DFT results

Task: estimate the B3LYP-D4/C-PCM result for the MoO3 model cluster MoO2(OH)-OMoO2OH at the second intermediate of its molybdenum–oxygen bond cleavage by H2SO4 in aqueous medium (3 further explicit waters, etchant at 1 mol/L, its parts already together, a path on which the metal first binds the new group; at this point: with the bond whole and a new group other than water on the metal).
Answer: Mo–O(leaving group) distance 2.288 angstrom